Relaxed structures from a DFT study of interstitial K in InAlP2 (P-4m2)

They can include metastable forms and reference structures, such as a clean host or a free molecule. Learned potentials proposed many of the starting structures, and made any amorphous part.

A periodic cell (Al12In12KP24, charge +1), relaxed in r2SCAN with forces of up to 0.13 eV/Å left:
49
Lattice="-4.0164 -8.0328 -5.6938 4.0164 -8.0328 5.6938 -8.0328 4.0164 5.6938" pbc="T T T"
Al -6.022 -6.063 -2.877
Al -2.006 -10.2 -2.699
Al -2.002 -5.881 -2.702
P -5.827 -4.014 -1.677
P -2.036 -12.16 -1.488
P -6.01 -8.038 -1.549
P -2.01 -8.036 -1.473
P -1.975 -3.915 -1.496
In -7.723 -4.014 -0.16
In -8.005 -8.05 0.003
In -4.031 -8.032 0.037
In -3.963 -4.004 0.06
K -10.027 -4.027 1.336
P -0.027 -14.055 1.53
P -0.005 -10.037 1.495
P -0.028 -6.014 1.53
P -4.023 -10.049 1.558
P -7.976 -6.055 1.562
P -4.011 -6.02 1.566
P -7.979 -1.976 1.559
P -4.015 -1.992 1.568
P -0.041 -2.029 1.566
Al -6.034 -10.046 2.838
Al -1.991 -10.005 2.796
Al -6 -6.036 2.873
Al -2.011 -6.02 2.856
Al -6.002 -1.99 2.874
Al -2.021 -2.022 2.874
P 1.817 -8.038 4.017
P -6.011 -12.055 4.108
P -6.031 -8.048 4.142
P -2.042 -8.036 4.127
P -6.012 -4.012 4.134
P -2.018 -4.026 4.151
P -6 0.011 4.154
In 3.741 -8.047 5.503
In -8.024 -8.041 5.689
In -4.031 -8.02 5.692
In -0.082 -8.036 5.711
In -7.994 -3.999 5.69
In -4.023 -4.018 5.695
In -0.045 -4.031 5.729
In -7.981 0.005 5.709
P -4.023 -6.02 7.244
P -4.027 -2.017 7.247
P -0.01 -6.04 7.256
Al -6.049 -6.031 8.472
Al -2.015 -6.033 8.537
Al -6.056 -2.007 8.477

A periodic cell (Al12In12KP24, charge -1), relaxed in r2SCAN with forces of up to 0.12 eV/Å left:
49
Lattice="-4.0164 -8.0328 -5.6938 4.0164 -8.0328 5.6938 -8.0328 4.0164 5.6938" pbc="T T T"
Al -6.012 -6.071 -2.879
Al -2 -10.204 -2.707
Al -2.003 -5.878 -2.711
P -5.796 -4.012 -1.693
P -2.032 -12.163 -1.491
P -6.004 -8.037 -1.543
P -2.002 -8.038 -1.494
P -1.969 -3.914 -1.5
In -7.695 -3.997 -0.168
In -8.005 -8.03 0.012
In -4.013 -8.039 0.03
In -3.962 -4.007 0.059
K -10.032 -4.03 1.289
P -0.022 -14.056 1.546
P -0.01 -10.037 1.49
P -0.036 -6.006 1.524
P -4.025 -10.053 1.563
P -7.969 -6.048 1.58
P -4.007 -6.026 1.564
P -7.972 -1.982 1.586
P -4.006 -1.992 1.573
P -0.036 -2.034 1.588
Al -6.039 -10.064 2.843
Al -1.991 -10.003 2.798
Al -5.999 -6.035 2.872
Al -2.012 -6.027 2.858
Al -5.998 -1.994 2.875
Al -2.01 -2.013 2.877
P 1.781 -8.035 3.99
P -6.038 -12.056 4.117
P -6.032 -8.06 4.133
P -2.05 -8.036 4.137
P -6.009 -4.012 4.134
P -2.026 -4.029 4.148
P -5.988 0.021 4.146
In 3.681 -8.058 5.516
In -8.016 -8.053 5.694
In -4.047 -8.04 5.702
In -0.078 -8.029 5.719
In -7.995 -3.993 5.688
In -4.028 -4.022 5.705
In -0.048 -4.03 5.724
In -7.966 0.023 5.703
P -4.024 -6.026 7.25
P -4.028 -2.011 7.248
P -0.009 -6.032 7.266
Al -6.055 -6.034 8.47
Al -2.02 -6.016 8.543
Al -6.063 -2.003 8.47

A periodic cell (Al12In12KP24, charge -1, atomic moments summing to 0.8 μB), relaxed in r2SCAN with forces of up to 0.12 eV/Å left:
49
Lattice="-4.0164 -8.0328 -5.6938 4.0164 -8.0328 5.6938 -8.0328 4.0164 5.6938" pbc="T T T"
Al -6.009 -6.098 -2.915
Al -2.035 -10.205 -2.694
Al -2.048 -5.842 -2.689
P -5.707 -4.046 -1.824
P -2.069 -12.173 -1.478
P -6.025 -8.043 -1.539
P -2.027 -8.023 -1.499
P -2.006 -3.882 -1.462
In -7.508 -3.974 -0.093
In -0.008 -12.075 -0.007
In -8.01 -8.028 0.046
In -4.031 -8.035 0.03
In -4.006 -3.999 0.067
K -9.948 -4.016 1.261
P -0.021 -14.081 1.512
P -4.027 -10.054 1.547
P 0.001 -10.023 1.458
P -0.048 -6.001 1.52
P -8.006 -6.093 1.641
P -4.036 -6.028 1.571
P -4.046 -1.99 1.586
P -0.044 -1.994 1.577
P -8.024 -1.903 1.678
Al -6.026 -10.077 2.847
Al -1.979 -10.018 2.764
Al 1.955 -6.023 2.779
Al -6.02 -6.053 2.895
Al -2.03 -6.039 2.853
Al -6.023 -1.963 2.906
Al -2.027 -2.014 2.865
P 1.79 -8.041 3.992
P -5.923 -12.071 4.086
P -2.063 -8.056 4.124
P -6.004 -4.005 4.137
P -2.031 -4.032 4.138
P -6.028 -8.075 4.155
P -5.991 0.033 4.19
In 3.791 -8.037 5.417
In -0.084 -8.058 5.697
In -4.046 -8.044 5.724
In -0.068 -4.051 5.736
In -8.005 -3.978 5.664
In -4.022 -4.016 5.71
In -7.995 0.046 5.714
P -0.018 -6.07 7.246
P -4.016 -6.019 7.251
P -4.028 -2.021 7.262
Al -6.058 -6.034 8.465
Al -2.004 -6.027 8.544

A periodic cell (Al12In12KP24, charge +1), relaxed in r2SCAN:
49
Lattice="-4.0164 -8.0328 -5.6938 4.0164 -8.0328 5.6938 -8.0328 4.0164 5.6938" pbc="T T T"
Al -6.047 -6.011 -2.809
Al -2.027 -6.033 -2.827
Al -2.011 -10.031 -2.675
P -2.05 -4.022 -1.559
P -2.01 -12.061 -1.488
P -5.989 -8.022 -1.532
P -1.997 -7.996 -1.491
P -5.996 -3.995 -1.55
In -0.13 -15.946 0.028
In -4.029 -12.027 0.039
In 0.007 -12.023 0.046
In -7.916 -8.123 0.046
In -4 -8.009 0.047
In 0.02 -8.032 0.044
K -10.043 -6.013 0.047
In -0.12 -4.124 0.025
In -4.013 -4.023 0.033
In -7.923 -3.905 0.03
P -0.025 -14.015 1.606
P -4.006 -10.017 1.571
P -0.006 -10.026 1.586
P -3.989 -6.01 1.592
P -0.015 -6.048 1.613
P -8.047 -1.978 1.601
P -4.038 -2.015 1.563
P -7.909 -6.013 1.68
P -0.129 -2.006 1.657
Al -6.008 -9.947 2.84
Al -6.028 -2.08 2.839
Al -2.008 -10.015 2.869
Al 1.993 -10.035 2.873
Al -2.012 -6.021 2.907
Al 1.995 -6.004 2.879
Al -2.097 -2.018 2.929
Al -5.932 -6.015 2.952
P -6.031 -11.922 4.1
P 1.952 -8.021 4.143
P -6.018 -0.11 4.109
P -6.016 -8.016 4.206
P -2.025 -8.03 4.181
P -6.007 -4.012 4.203
P -2.027 -4.019 4.201
In -4.013 -8.024 5.736
In -0.027 -8.036 5.724
In -4.016 -4.014 5.752
P -4.044 -6.022 7.276
P 0.008 -6.017 7.253
P -4.021 -2.022 7.307
Al -2.012 -6.018 8.461

A periodic cell (Al12In12KP24, charge -1), relaxed in r2SCAN with forces of up to 0.17 eV/Å left:
49
Lattice="-4.0164 -8.0328 -5.6938 4.0164 -8.0328 5.6938 -8.0328 4.0164 5.6938" pbc="T T T"
Al -2.038 -10.083 -2.851
Al -5.892 -6.007 -2.765
P -2.092 -12.095 -1.567
P -1.993 -8.063 -1.586
P -6.007 -7.996 -1.554
P -2.007 -4.042 -1.583
P -5.999 -4.05 -1.502
In -4 -8.142 -0.039
In -8.024 -4.037 -0.004
In -3.988 -4.031 -0.012
P -4.168 -10.256 1.323
P 0.007 -10.179 1.443
P -4.068 -1.946 1.448
P 0.073 -14.109 1.521
P -4.043 -6.097 1.508
P -0.074 -6.062 1.533
P -7.993 -1.983 1.517
P -0.008 -2.023 1.497
P -8.05 -6.046 1.566
Al -2.171 -11.58 1.774
Al -2.059 -1.803 2.697
Al -6.022 -10.111 2.76
Al -6.024 -6.062 2.831
Al 1.944 -6.03 2.819
Al -2.089 -5.752 2.811
Al -9.993 -2.04 2.809
Al -6.013 -1.999 2.825
Al 1.9 -10.027 2.873
K -2.16 -9.058 3.299
P -2.257 -3.711 3.921
P -6.015 -12.061 4.126
P -5.899 -8.105 4.066
P -6.06 -4.027 4.094
P -6.014 -0.007 4.132
P 1.934 -8.013 4.158
P -1.981 -6.72 4.916
In -0.329 -4.292 5.406
In -7.978 -8.15 5.547
In -8.037 -4.097 5.685
In -4.08 -4.01 5.69
In -8.037 -0.034 5.663
In -4.006 -0.005 5.682
In -4.057 -7.864 5.835
In 0.043 -7.838 5.821
P -4.069 -1.998 7.245
P -4.116 -5.901 7.399
P 0.156 -5.873 7.42
Al -1.978 -6.029 8.516
In -4.008 -4.045 11.335

A periodic cell (Al12In12KP24, charge -1), relaxed in r2SCAN with forces of up to 0.11 eV/Å left:
49
Lattice="-4.0164 -8.0328 -5.6938 4.0164 -8.0328 5.6938 -8.0328 4.0164 5.6938" pbc="T T T"
P -4.019 -6.119 -4.065
Al -1.99 -10.14 -2.798
Al -6.054 -6.109 -2.828
P -6.207 -4.084 -1.68
P -1.854 -4.191 -1.608
P -2.024 -12.142 -1.512
P -5.987 -8.059 -1.479
P -1.995 -8.146 -1.513
In -3.924 -2.869 -0.893
In -8.267 -4.136 -0.104
In -8 -8.084 0.037
In 0.015 -8.112 0.031
In -0.062 -12.15 0.086
In -3.987 -8.032 0.068
In -0.044 -4.106 0.112
In -0.086 -0.066 0.07
K -5.645 -4.194 1.125
P -4.058 -10.075 1.558
P -0.008 -10.118 1.566
P -8.002 -6.113 1.625
P 0.007 -6.127 1.624
P -8 -2.151 1.575
P 0.001 -2.075 1.619
P -3.919 -6.232 1.748
P -3.962 -1.906 1.749
Al -6.055 -10.126 2.84
Al -2.054 -10.077 2.836
Al 2.026 -6.109 2.889
Al -9.992 -2.154 2.867
Al -5.923 -6.297 3.026
Al -1.981 -6.149 2.957
Al -5.991 -1.972 3.008
Al -1.979 -2.039 2.954
P -6.204 -12.132 4.107
P -2.002 -8.131 4.236
P 1.99 -8.113 4.17
P -5.996 -4.122 4.195
P -1.978 -4.089 4.175
P -6.071 -8.242 4.281
P -6.05 0.001 4.261
In -3.976 -4.093 5.715
In -0.01 -4.049 5.747
In -4.006 -8.154 5.752
In -0.008 -8.027 5.778
P -4.016 -6.108 7.239
P -0.021 -6.041 7.283
P -4.034 -2.076 7.25
Al -2.037 -6.111 8.549
Al -5.997 -6.138 8.558

A periodic cell (Al12In12KP24, atomic moments summing to 0.4 μB), relaxed in r2SCAN with forces of up to 0.17 eV/Å left:
49
Lattice="-4.0164 -8.0328 -5.6938 4.0164 -8.0328 5.6938 -8.0328 4.0164 5.6938" pbc="T T T"
Al -5.893 -6.066 -2.754
P -2.069 -12.088 -1.616
P -2.015 -8.064 -1.611
P -2.01 -4.064 -1.591
P -6.006 -8.031 -1.535
P -5.977 -4.1 -1.498
In -3.978 -8.094 -0.028
In -0.037 -8.12 -0.028
In -8.05 -4.046 -0.039
In -3.954 -4.022 0.005
P -4.097 -10.192 1.382
P -0.05 -10.204 1.439
P 0.04 -14.111 1.498
P -4.014 -6.066 1.524
P -0.066 -6.076 1.521
P -8.045 -6.046 1.53
P -8.004 -2.004 1.493
P -0.006 -2.023 1.472
P -4.054 -1.942 1.464
Al -2.139 -11.505 1.88
Al -2.032 -1.822 2.697
Al -6.028 -10.102 2.76
Al -10.068 -6.055 2.799
Al -6.025 -6.041 2.805
Al 1.956 -6.05 2.792
Al -2.055 -5.783 2.845
Al -10.011 -2.046 2.784
Al -6.019 -2.023 2.817
Al 1.853 -10.052 2.893
K -2.099 -9.077 3.461
P -5.918 -8.086 4.047
P -2.183 -3.735 3.951
P -6.036 -12.055 4.106
P 1.895 -8.021 4.143
P -6.057 -4.04 4.11
P -6.019 -0.012 4.088
P -2.031 -6.701 5.001
In -0.237 -4.166 5.443
In -7.972 -8.16 5.513
In -8.031 -0.043 5.643
In -4.049 -4.034 5.674
In -4.031 -0.012 5.664
In 0.04 -7.824 5.834
In -4.112 -7.875 5.856
P -4.055 -2.009 7.221
P -4.173 -5.902 7.4
P 0.143 -5.83 7.401
Al -2.017 -6.015 8.486
In -4.044 -4.053 11.304

A periodic cell (Al12In12KP24, charge +1), relaxed in r2SCAN:
49
Lattice="-4.0164 -8.0328 -5.6938 4.0164 -8.0328 5.6938 -8.0328 4.0164 5.6938" pbc="T T T"
Al -6.033 -6.002 -2.852
P -2.054 -12.03 -1.614
P -6.048 -8.008 -1.578
P -2.07 -7.999 -1.608
P -6.045 -4.001 -1.556
P -2.012 -4.005 -1.543
In -0.125 -12.137 -0.028
In -8.034 -8.003 -0.02
In -4.053 -8.012 -0.031
In -0.138 -7.891 -0.026
In -8.033 -3.988 -0.007
In -4.033 -3.97 -0.022
P -4.042 -10.024 1.503
P -8.068 -5.999 1.515
P -4.01 -5.994 1.497
P -8.04 -1.998 1.55
P -4.011 -1.959 1.51
P -0.008 -1.972 1.526
P -0.013 -14.062 1.558
P -0.132 -10.017 1.602
P -0.028 -5.959 1.551
Al -6.036 -5.997 2.697
Al -6.031 -10.087 2.779
Al -10.059 -5.995 2.815
Al -2.036 -5.986 2.828
Al -10.052 -1.964 2.824
Al -2.012 -1.961 2.806
Al -6.013 -1.895 2.78
Al -2.102 -10.029 2.871
Al 2.008 -10.01 2.955
P -6.025 -8.117 4.048
P -6.037 -3.868 4.042
P -6.01 -12.022 4.14
P -1.98 -7.998 4.101
P 2.021 -7.979 4.144
P -1.984 -3.97 4.086
P -6.018 0.04 4.141
In -8.012 -12.028 5.679
In -3.907 -8.098 5.678
In 0.013 -7.987 5.676
K -6.035 -5.991 5.674
In -0.004 -4 5.668
In -3.916 -3.872 5.663
In -8.025 0.045 5.682
P 0.02 -5.991 7.225
P -4.037 -1.952 7.241
P -3.903 -5.984 7.309
Al -6.045 -1.993 8.51
Al -1.925 -5.991 8.583

A periodic cell (Al12In12KP24, atomic moments summing to 0.3 μB), relaxed in r2SCAN with forces of up to 0.11 eV/Å left:
49
Lattice="-4.0164 -8.0328 -5.6938 4.0164 -8.0328 5.6938 -8.0328 4.0164 5.6938" pbc="T T T"
Al -6.034 -5.962 -2.851
Al -2.017 -9.995 -2.823
P -1.791 -3.955 -1.688
P -6.024 -3.96 -1.586
P -2.019 -12.004 -1.546
P -5.994 -7.956 -1.55
P -1.988 -7.982 -1.55
In -8.344 -3.976 -0.189
In -3.69 -3.945 -0.171
In -4.025 -11.993 0.004
In -0.043 -12.007 0.029
In -7.973 -7.956 0.009
In -3.989 -7.976 0.001
In -0.002 -7.981 0.025
K -6.017 -3.966 1.298
P -4.029 -9.985 1.547
P -8.062 -1.949 1.533
P -0.01 -14.012 1.564
P -0.009 -9.994 1.556
P -8.072 -5.986 1.575
P -3.957 -5.991 1.569
P 0.008 -5.97 1.559
P -3.96 -1.922 1.571
P 0.004 -1.934 1.567
Al -6.061 -9.978 2.775
Al -2.021 -9.995 2.835
Al -10.035 -1.993 2.814
Al -1.982 -5.978 2.867
Al 2.004 -5.968 2.854
Al -1.984 -1.934 2.872
Al -6.016 -6.12 2.987
Al -6.012 -1.801 2.981
P -6.241 -11.994 3.999
P -2.019 -7.995 4.133
P 1.965 -7.979 4.128
P -1.995 -3.954 4.131
P -6.05 -8.085 4.197
P -6.018 -3.955 4.196
P -5.987 0.164 4.193
In -4.007 -7.986 5.69
In -0.028 -7.97 5.694
In 3.929 -7.976 5.711
In -3.978 -3.937 5.687
In -7.976 0.067 5.752
P -4.025 -5.96 7.185
P -0.006 -5.965 7.242
P -4.05 -1.933 7.217
Al -2.035 -5.974 8.467
Al -6.009 -5.931 8.487

A periodic cell (Al12In12KP24, charge -1), relaxed in r2SCAN:
49
Lattice="-4.0164 -8.0328 -5.6938 4.0164 -8.0328 5.6938 -8.0328 4.0164 5.6938" pbc="T T T"
In -3.91 -7.87 -5.485
Al -2.036 -10.018 -2.848
Al -6.021 -5.95 -2.818
P -2.12 -7.891 -1.77
P -2.184 -12.137 -1.735
P -6.001 -7.997 -1.573
P -5.996 -3.938 -1.538
P -1.859 -4.035 -1.388
In -0.209 -12.031 -0.193
In -4.039 -12.024 0.019
In -3.962 -8.065 -0.024
In -7.972 -8.036 0.015
In -3.964 -4.021 0.019
In -7.992 -3.943 0.037
P -1.322 -9.985 0.702
P -8.047 -6.001 1.54
P -4.041 -6.048 1.544
P 0 -13.799 1.591
P -4.354 -10.017 1.564
P -0.051 -6.203 1.565
P -4.01 -1.996 1.552
P -0.004 -1.974 1.583
P -7.994 -1.943 1.582
K 0.941 -10.055 2.383
Al -2.341 -10.02 2.789
Al 1.93 -6.14 2.827
Al -6.047 -6.028 2.834
Al -2.05 -6.049 2.844
Al -10.021 -1.837 2.816
Al -6.219 -10.003 2.928
Al -5.984 -2.005 2.877
Al -2.011 -1.989 2.856
P -1.997 -8.056 4.118
P -6.024 -4.034 4.132
P -2.02 -4.022 4.11
P -6.014 -11.981 4.221
P -6.073 -7.981 4.189
P -5.966 -0.029 4.184
P 2.109 -7.958 4.314
In -8.177 -3.96 5.47
In -3.999 -7.996 5.699
In 0.009 -7.982 5.742
In -4.004 -4.018 5.692
In -7.882 -0.081 5.872
P -3.939 -6.007 7.237
P -4.121 -2.018 7.247
P -0.002 -5.982 7.312
Al -2.025 -5.995 8.652
Al -4.604 -5.982 9.584

A periodic cell (Al24In24KP48, charge -1), relaxed in r2SCAN:
97
Lattice="0 8.0328 11.3876 8.0328 -12.0491 0 8.0328 12.0491 0" pbc="T T T"
In 7.999 -11.979 0.027
In 8.029 -8.004 0
In 12.066 -4.011 0.039
In 12.056 0.074 0.02
In 4.018 4.027 0.003
In 8.031 4.028 0.026
In 8.008 8.041 0.04
P 3.925 1.944 1.434
P 8.097 -2.06 1.535
P 3.948 -2.036 1.522
P 12.06 -1.952 1.535
P 8.08 1.971 1.489
P 8.015 10.094 1.539
P 8.005 -9.989 1.574
P 8.038 -6.017 1.564
P 12.061 2.066 1.567
P 4.059 6.029 1.603
P 7.983 6.041 1.61
P 12.035 6.041 1.556
Al 5.998 0.615 1.859
Al 6.017 -5.986 2.845
Al 6.024 -2.01 2.755
Al 10.071 -2.016 2.846
Al 2.003 2.007 2.815
Al 10.029 2.022 2.818
Al 10.012 10.039 2.84
Al 6.02 10.262 2.827
Al 10.056 -6.005 2.86
Al 14.044 2.12 2.862
Al 10.021 6.054 2.863
Al 6.025 6.335 2.98
K 5.928 2.994 3.455
P 6.018 -3.991 4.116
P 2.006 0.013 4.131
P 10.037 0.015 4.123
P 2.042 4.019 4.138
P 10.015 4.029 4.144
P 10.07 -4.007 4.17
P 5.991 -0.097 4.169
P 14.05 0.154 4.163
P 14.052 4.091 4.161
P 10.013 8.052 4.168
P 6.025 8.365 4.175
P 6.019 5.291 5.048
In 8.043 -7.998 5.684
In 8.023 -3.975 5.674
In 3.997 0.016 5.708
In 8.019 0.027 5.665
In 12.03 0.044 5.691
In 12.035 4.056 5.697
In 4.043 8.06 5.748
In 8.014 8.066 5.747
In 12.052 8.071 5.683
In 8.04 12.097 5.688
In 8.126 4.182 5.84
In 3.91 4.186 5.864
P 7.996 -5.987 7.226
P 8.028 -1.964 7.234
P 8.028 2.048 7.216
P 12.042 2.046 7.242
P 4.005 2.055 7.234
P 12.069 6.062 7.24
P 8.026 14.103 7.241
P 4 10.104 7.258
P 8.038 10.11 7.254
P 12.035 10.065 7.255
P 3.888 6.15 7.424
P 8.156 6.148 7.41
Al 6.018 -1.971 8.534
Al 10.023 -1.94 8.536
Al 6.021 2.049 8.527
Al 10.036 2.057 8.53
Al 6.028 6.058 8.5
Al 14.05 6.058 8.544
Al 6.024 10.088 8.526
Al 10.036 10.101 8.549
Al 6.018 14.094 8.542
Al 10.026 14.104 8.537
Al 1.881 6.09 8.616
Al 10.142 6.107 8.629
P 6.024 0.039 9.826
P 10.035 0.065 9.84
P 6.027 4.049 9.828
P 10.082 4.046 9.846
P 14.054 4.047 9.843
P 1.905 8.106 9.824
P 6.029 8.059 9.761
P 10.094 8.117 9.848
P 14.049 8.073 9.835
P 6.03 12.09 9.844
P 10.032 12.111 9.843
P 1.96 4.047 9.853
In 3.964 7.945 11.259
In 8.044 7.959 11.329
In 3.991 4.01 11.365
In 8.061 3.996 11.367
In 12.045 12.083 11.381

A periodic cell (Al24In24KP48, charge -1), relaxed in r2SCAN:
97
Lattice="0 8.0328 11.3876 8.0328 -12.0491 0 8.0328 12.0491 0" pbc="T T T"
In 8.006 -8.038 0.03
In 4.021 -4.002 0.004
In 8.034 -3.972 0.005
In 12.054 -4.008 0.009
In 12.045 0.004 0.021
In 12.047 4.029 0.011
In 8.046 8.031 0.013
In 16.045 0.026 0.051
P 6.773 2.017 0.667
P 8.043 -5.992 1.537
P 4.019 -1.986 1.55
P 3.686 2.006 1.534
P 12.037 2.016 1.523
P 4.027 6.012 1.536
P 7.88 -10.027 1.605
P 8.061 -1.964 1.583
P 12.072 -2.008 1.577
P 8.056 6.006 1.563
P 12.072 6.046 1.561
P 8.044 10.037 1.563
K 8.889 1.955 2.509
Al 5.699 2.013 2.733
Al 10.048 -6.033 2.836
Al 6.024 -1.964 2.849
Al 6.027 5.997 2.845
Al 6.057 -5.968 2.859
Al 10.08 -2.014 2.898
Al 1.803 2.002 2.885
Al 10.074 6.057 2.873
Al 6.054 10.005 2.883
Al 10.047 10.065 2.862
Al 13.938 2.016 2.97
Al 11.424 2.015 3.861
P 10.04 -4.04 4.146
P 6.047 0.063 4.108
P 1.999 4.015 4.128
P 6.05 3.964 4.1
P 6.023 -3.964 4.15
P 2.003 0.005 4.179
P 10.143 4.122 4.225
P 14.099 4.111 4.165
P 6.022 7.993 4.161
P 10.048 8.066 4.16
P 6.068 11.98 4.187
P 10.161 -0.1 4.288
In 4.019 3.979 5.637
In 8.032 -4 5.699
In 4.044 0.01 5.69
In 8.065 0.007 5.702
In 8.078 4.016 5.671
In 0.033 4.073 5.705
In 4.007 8.02 5.706
In 8.034 8.035 5.712
In 12.053 8.073 5.711
In 12.175 -0.064 5.846
In 12.141 4.157 5.785
In 8.052 12.016 5.751
P 4.011 2.012 7.239
P 8.028 2.025 7.241
P 12.005 2.075 7.244
P 3.947 5.964 7.182
P 8.018 6.005 7.233
P 8.023 14.091 7.226
P 8.007 -5.994 7.27
P 8.003 -1.998 7.253
P 12.052 6.125 7.34
P 4.01 9.969 7.334
P 8.009 10.016 7.305
P 12.038 10.069 7.269
Al 5.954 5.933 8.444
Al 6.02 2.006 8.537
Al 1.98 6.027 8.546
Al 10.025 14.071 8.531
Al 5.976 14.151 8.481
Al 6.008 -1.991 8.569
Al 9.999 -2.01 8.569
Al 10.021 2.023 8.563
Al 10.008 6.045 8.567
Al 14.063 6.08 8.601
Al 6.006 10.009 8.627
Al 10.027 10.049 8.573
P 5.926 7.883 9.72
P 5.936 12.162 9.697
P 6.015 0.023 9.839
P 9.998 0.008 9.842
P 2.012 4.019 9.838
P 6.023 4 9.832
P 10.04 4.037 9.848
P 14.067 4.052 9.847
P 1.961 8.027 9.847
P 10.028 12.073 9.845
P 10.017 8.04 9.868
P 14.058 8.065 9.874
In 7.907 7.957 11.268
In 7.922 12.13 11.265
In 3.997 8.052 11.369
In 4.011 12.027 11.36

A periodic cell (Al12In12KP24, atomic moments summing to 0.4 μB), relaxed in r2SCAN with forces of up to 0.12 eV/Å left:
49
Lattice="-4.0164 -8.0328 -5.6938 4.0164 -8.0328 5.6938 -8.0328 4.0164 5.6938" pbc="T T T"
In -3.915 -7.88 -5.469
Al -2.042 -10.015 -2.824
Al -5.998 -5.965 -2.818
P -2.144 -7.876 -1.754
P -2.167 -12.148 -1.74
P -6.025 -7.994 -1.556
P -6.011 -3.948 -1.547
P -1.872 -3.997 -1.405
In -0.198 -12.041 -0.195
In -0.168 -7.981 -0.225
In -4.02 -11.993 0.001
In -3.993 -8.06 -0.008
In -8.001 -8.006 0.03
In -8 -3.978 0.041
In -3.987 -3.984 0.026
In 0.119 -4.108 0.192
P -1.365 -9.999 0.664
P -4.039 -6.029 1.534
P 0.019 -13.815 1.588
P -4.357 -10.021 1.579
P -0.061 -6.2 1.565
P -8.045 -6 1.583
P -7.989 -1.969 1.583
P -4.018 -1.99 1.585
P -0.018 -1.984 1.594
K 0.951 -10.015 2.283
Al -2.335 -10.021 2.788
Al 1.936 -6.143 2.81
Al -6.029 -6.019 2.849
Al -2.06 -6.044 2.85
Al -10.005 -1.832 2.81
Al -6.225 -10.012 2.943
Al -5.999 -2.001 2.9
Al -2.022 -1.99 2.88
P -2.004 -8.053 4.131
P -2.031 -4.026 4.126
P -6.03 -12.022 4.216
P -6.059 -7.983 4.204
P -6.029 -4.03 4.167
P -5.998 0.009 4.185
P 2.133 -7.983 4.298
In -3.992 -8.026 5.722
In 0.018 -8.024 5.728
In -4 -3.994 5.715
P -3.869 -6.006 7.258
P 0.064 -5.985 7.252
P -4.117 -2 7.251
Al -1.9 -5.998 8.579
Al -4.655 -5.984 9.515

A periodic cell (Al24In24KP48, atomic moments summing to 0.4 μB), relaxed in r2SCAN:
97
Lattice="0 8.0328 11.3876 8.0328 -12.0491 0 8.0328 12.0491 0" pbc="T T T"
In 8 -11.972 0.044
In 8.038 -7.989 0.01
In 12.076 -4.01 0.044
In 12.089 0.079 0.045
In 4.044 4.037 0.013
In 8.014 4.034 0.026
In 12.052 4.063 0.006
In 8.017 8.037 0.046
P 3.998 -2.004 1.539
P 8.063 -2.012 1.547
P 12.061 -1.954 1.543
P 3.976 1.938 1.462
P 8.062 1.941 1.484
P 8.034 10.093 1.543
P 8.025 -9.976 1.583
P 8.048 -5.998 1.571
P 12.059 2.078 1.582
P 4.064 6.032 1.612
P 7.992 6.035 1.618
P 12.043 6.053 1.568
Al 6.014 0.685 1.92
Al 6.028 -2.102 2.828
Al 2.017 2.004 2.843
Al 10.03 2.008 2.844
Al 10.03 10.048 2.849
Al 6.03 10.26 2.831
Al 6.027 -6.005 2.85
Al 10.062 -6.001 2.868
Al 10.066 -2.006 2.853
Al 14.056 2.119 2.874
Al 10.029 6.053 2.87
Al 6.03 6.327 2.983
K 5.99 2.966 3.559
P 1.999 0.012 4.142
P 10.061 0.011 4.14
P 2.057 4.025 4.147
P 10.004 4.028 4.149
P 6.032 -4.043 4.167
P 10.073 -4 4.171
P 6.017 -0.141 4.155
P 14.06 0.151 4.168
P 14.061 4.083 4.171
P 10.028 8.056 4.169
P 6.034 8.365 4.17
P 6.024 5.31 5.064
In 8.053 -3.979 5.705
In 3.993 0.026 5.692
In 8.054 0.034 5.673
In 12.056 0.045 5.712
In 0.021 4.047 5.688
In 12.037 4.049 5.693
In 4.054 8.064 5.742
In 8.018 8.076 5.739
In 12.045 8.07 5.709
In 8.035 12.1 5.709
In 3.919 4.201 5.883
In 8.133 4.207 5.872
P 8.012 -5.997 7.24
P 8.035 -1.954 7.244
P 4.019 2.053 7.236
P 8.032 2.054 7.226
P 12.078 6.052 7.245
P 12.047 2.052 7.254
P 4.014 10.099 7.27
P 8.045 10.108 7.268
P 12.056 10.086 7.253
P 8.038 14.107 7.255
P 3.901 6.167 7.44
P 8.161 6.177 7.432
Al 6.029 -1.961 8.549
Al 10.035 -1.927 8.543
Al 6.027 2.049 8.539
Al 10.044 2.056 8.548
Al 6.033 6.069 8.533
Al 6.031 10.091 8.546
Al 10.051 10.119 8.548
Al 6.026 14.111 8.548
Al 1.892 6.085 8.63
Al 10.157 6.094 8.634
Al 14.06 6.061 8.553
Al 10.036 14.104 8.552
P 6.03 0.045 9.843
P 6.034 4.052 9.835
P 1.893 8.114 9.823
P 6.034 8.072 9.824
P 10.156 8.12 9.835
P 14.061 8.079 9.842
P 6.033 12.099 9.839
P 10.051 0.064 9.861
P 1.979 4.048 9.87
P 10.082 4.046 9.865
P 14.065 4.055 9.856
P 10.034 12.11 9.864
In 3.928 7.967 11.255
In 8.127 7.97 11.279
In 4.012 4.023 11.38
In 8.054 4.019 11.38
